Simulation summary

oxygen interstitial near the heterointerface of an amorphous SiO2 film on amorphous InGaZnO4, depth 5.7 Å in a-InGaZnO4 from interface 1, coordination: 1 In + 1 O + 1 Zn (q = +2), 2 Ga + 1 In + 1 Zn (q = -2)
functional: DFT-HSE06
remark: one site in one model; its depth differs with its charge; this method missed its lab check
isotropic O-17 hyperfine coupling of the atom with the most spin (charge state +1): -50.2 MHz